Calculated properties

| crystal | symmetry | case | method | remark | result |
|---|---|---|---|---|---|
| InN (indium mononitride) | - | Cr at the In position, with the pure elements as reservoirs | rev-vdW-DF2 with HSE06 band edges | an unsure finite-size correction; not checked against measurements | midgap formation energy -2.40 eV; preferred defect charge q with the electron chemical potential at mid-gap 3 e |
| zinc-blende AlAs | F-43m | vanadium (V, which isn't a vacancy) on Al's site, with the pure elements as reservoirs | hybrid DFT (HSE06) | a hybrid suits this metal reservoir poorly; not checked against measurements | midgap formation energy 0.64 eV; preferred defect charge q with the electron chemical potential at mid-gap 0.00 e; formation energy in the 0 charge state with the Fermi level at the valence band maximum 0.64 eV; formation energy in the -1 charge state with the Fermi level at the valence band maximum 2.29 eV |